compound, symmetry, system, functional, remark, result
polar orthorhombic (Pca21) ZrO2 with Be on 3.12% of the cation sites and compensating vacancies on 1.56% of the O sites, -, "clamped to the polar phase's (111) plane at +2% biaxial strain, in its own lowest orientation, one quasi-random Zr31BeO63 cell", LDA, not checked against measurements, calculated energy band gap (counting any defect levels) 3.7 eV
monoclinic zirconia, -, "(Hf(Zr)–O(i)) defect complex, charge +1, spin 1/2, about C1 symmetry, nucleus: Zr with 8 O at 2.10 to 2.30 Å, 2.19 Å from the atom with the most spin", PBEsol on HSE06 geometries, this charge is never the stable one; the isotropic part lacks core polarization, axial hyperfine parameter b of ⁹¹Zr (defined by A∥ = a + 2b) -0.21 MHz
Zr(CH3)2 adsorbed on Al-terminated D023-ZrAl3(110), -, -, rev-vdW-DF2, this method missed its lab check, formation energy w.r.t. Zr(s) + CH4(g) + H2(g) 0.25 eV
ruthenium monosilicide, Pm-3m, "Ga diffusion by exchange with a vacancy, on Ru's site, paired with a vacancy of Ru", RPBE on r²SCAN geometries, not checked against measurements; activation energies built on it missed their lab check, "Em (3D) 3.23 eV; highest saddle-point energy for solute jumps, relative to the most stable solute–vacancy pair 3.23 eV"
a shorted capacitor of polar (Pca21) ZrO2 (001) between O-ended IrO2(100) electrodes, -, "8 cation planes thick, rutile IrO2 strained to fit the film, single domain, polarization counted from cubic fluorite, polarized from bottom to top, with one O moved from the film's outermost layer into the electrode at the bottom interface, one per 80 Å², neutral cell, planes counted from the interface that the polarization points away from", r²SCAN+rVV10, "not checked against measurements; an electrode reconstructed; the film didn't stay uniform, so its phase and any polarization are only the starting ones", DOS at the Fermi level in cation layer 7 0.0019 per eV per cation; DOS at the Fermi level in cation layer 8 0.035 per eV per cation
am-Ta2O5 with a surface OH concentration of 4.7 per nm², -, "surface O atom (bonded to Ta, and to Ti of the adsorbate; 1.0 Å below the adsorbate-free surface's top heavy atom) beside the adsorbed product of the step O-H* + O-Ti(NMe2)3* → (O)2Ti(NMe2)2* + HNMe2 (earlier: Ti(NMe2)4 binds at O-H and loses NMe2 as HNMe2), coverage 0.79 per nm²", PBEsol ΔSCF on r²SCAN+rVV10 geometries, "its lab check passed, but had no case like this; one small patch, and a learned potential made the glass; the surface is metastable, as it has a lower form; the product may have lower forms", "O 1s BE (vs. E_vac of the adsorbate-free surface, one-point calibration to experiment) 534.57 eV; XPS chemical shift of O 1s from the substrate component -0.77 eV"
Ge–Si bond cleavage in Ge(OH)3-SiH3 (a cluster model of SiGe) by NH2O⁻ in aqueous solution, -, "3 further explicit waters, etchant at 1 mol/L, associative path", LC-ωPBE-D3(BJ)/SMD//B3LYP-D4, "this method missed its lab check; the change with temperature is unreliable; B3LYP-D4 and ωB97M-V disagree, so the saddle may be misplaced; ωB97M-V's barriers for Ge and SiGe are far above those from measured etch rates", base-10 logarithm of the per-bond Eyring rate in s⁻¹ at 80 °C and an etchant concentration of 1 mol L⁻¹ -4.6
non-crystalline Ti72B18N10, -, melt-quenched, PBEsol, a learned potential made the glass, typical nearest-neighbour N–N separation 3.23 Å; typical interatomic distance from nitrogen to the closest boron 3.06 Å; typical interatomic distance from nitrogen to the closest titanium 2.01 Å; typical nearest-neighbour B–B separation 1.82 Å; typical interatomic distance from boron to the closest titanium 2.24 Å; typical nearest-neighbour Ti–Ti separation 2.65 Å
anatase TiO2(001) hydroxylated to 4.7 terminal OH groups/nm², -, "intact adsorbed N2H4, coverage 0.78 per nm²", r²SCAN on r²SCAN+rVV10 geometries, the real surface's full reconstruction is left out, adsorbate-induced vacuum level shift relative to the adsorbate-free surface -0.88 eV
O vacancy in the interfacial region between an amorphous Al2O3 film and the ZnO(11-20) substrate, -, "5.3 Å into the amorphous Al2O3 from interface 1, total charge +2, reaction: H in the O vacancy + H on a nearby anion → the vacancy + H2", r2SCAN, one path at one site in one model; not checked against measurements, reverse reaction barrier 0.84 eV
Si2N2O, Cmc21, "Bi on Si's site, charge 0, spin 1/2, about C1 symmetry, nucleus: N with 2 Si at 1.70 to 1.71 Å and 1 Bi at 2.10 Å, 3.35 Å from the atom with the most spin", r²SCAN on HSE06 geometries, -, ¹⁴N nuclear quadrupole coupling constant -2.42 MHz; ∫(ρ↑ − ρ↓) dV over the atom's Voronoi cell 0.086 electrons
"S-doped GaSb (F-43m, 6.25% of Sb sites substituted, 1.1×10²¹ cm⁻³)", -, "periodic array of neutral dopants, at the undoped r2SCAN+rVV10 lattice, no spin-orbit coupling", LAK on r²SCAN geometries, the same calculation in HSE06 missed its lab check, calculated ΔEg on doping (host-like band edges) -0.330 eV